Calculated properties

| compound | case | theory | remark | oxygen-17 quadrupolar coupling C_Q [MHz] |
|---|---|---|---|---|
| a-InGaZnO4 (cooling rate 3 K/ps) | O atom (bonded to 1 In and 3 Zn; 2.66 Å from the defect) at an O vacancy holding one H (charge -1; as H on metal; the missing O was bonded to 1 In, 1 Ga and 1 Zn; nearest metals In at 1.7 Å, Ga at 1.8 Å, Zn at 2.1 Å, Zn at 2.8 Å and Ga at 3.1 Å) | HSE06 on r2SCAN geometries | such values missed their lab check; a learned potential made the glass; metals trap two of the electrons, and in HSE06 such forms are almost never as stable as charge +1 | -3.05 |